Computed values

MACE-MPA-0+D3(BJ) (machine-learned potential) run on SrH2PbO2Br2 [Cm] finished: bulk modulus = 31 GPa
MACE-MPA-0+D3(BJ) (machine-learned potential) run on arsenic sulfoiodide [P21/m] (remark: doubtful: the cell is unstable against strain in DFT) finished: bulk modulus = 25 GPa
PET-OMat-S (machine-learned potential) run on IrSi2 [Cmce] finished: bulk modulus = 180 GPa
PET-OMat-S+D3(BJ) (machine-learned potential) run on Hg3S2Se [Cmc21] finished: bulk modulus = 52 GPa
hybrid DFT (HSE06) run on BaLa2Ag [P4mm] finished: bulk modulus = 22 GPa
MACE-MPA-0 (machine-learned potential) run on ordered BaZr0.5Ti0.5Se3 [Fm-3m] finished: bulk modulus = 53 GPa
DFT (PBEsol) run on InB3As2Sb2 [C2] finished: bulk modulus = 92 GPa
HISS run on BeGaB [F-43m] finished: bulk modulus = 156 GPa
PET-OMat-S (machine-learned potential) run on AgInGeS4 [I-4] finished: bulk modulus = 30 GPa
DFT (LDA) run on Ag2CdGeS2Te2 [Fmm2] finished: bulk modulus = 58 GPa
DFT (PBEsol) run on BaSr2Tl3Sn3H3 [R3] finished: bulk modulus = 36 GPa
rVV10 run on Ba4Cl3FAt4 [I-42m] finished: bulk modulus = 29 GPa
PET-MAD-S 1.6 (machine-learned potential) run on HfTi2Sn [Pmmm] finished: bulk modulus = 105 GPa
DFT (LDA) run on MgTaRuIr [F-43m] finished: bulk modulus = 248 GPa
DFT (PBEsol) run on La2AsTe [P4/mmm] finished: bulk modulus = 68 GPa
DFT (PBEsol) run on Mg3ZrAg4 [P4/mmm] finished: bulk modulus = 82 GPa
SevenNet-l3i5 (machine-learned potential) run on NbNi6Ga [P-6m2] finished: bulk modulus = 213 GPa
DFT (PBEsol) run on Mg3SSeTe [Imm2] finished: bulk modulus = 46 GPa
DFT (r2SCAN) run on Hf2SiGeO8 [I-4m2] finished: bulk modulus = 234 GPa
rVV10 run on PbCdSe2 [P3m1] finished: bulk modulus = 35 GPa
DFT (LDA) run on Sc3SnO [Pm-3m] finished: bulk modulus = 119 GPa
DFT (PBEsol) run on Pb7S5Se2 [R-3m] finished: bulk modulus = 58 GPa
PET-OMat-S (machine-learned potential) run on TaPd6Al [P4/mmm] finished: bulk modulus = 170 GPa
DFT (PBEsol) run on Pt3Pd3Ag3In2Ga [Cmm2] finished: bulk modulus = 164 GPa
hybrid DFT (HSE06) run on ordered SnS0.2Se0.8 [I4/mmm] finished: bulk modulus = 53 GPa
DFT (PBEsol) run on Cs3Au2Br [Immm] finished: bulk modulus = 11 GPa
DFT (PBEsol) run on AgGa3As2Te2 [P-4m2] finished: bulk modulus = 57 GPa
DFT (PBEsol) run on ordered KNaSe0.5Te0.5 [P4mm] finished: bulk modulus = 20 GPa
DFT (PBEsol) run on La2CdCu [Amm2] finished: bulk modulus = 41 GPa
PET-OMAD-S (machine-learned potential) run on InGa2P2As [Imm2] finished: bulk modulus = 68 GPa
MACE-MPA-0 (machine-learned potential) run on Ba4PN [P2/m] finished: bulk modulus = 16 GPa
DFT (PBEsol) run on LiRhSe2 [P-3m1] finished: bulk modulus = 63 GPa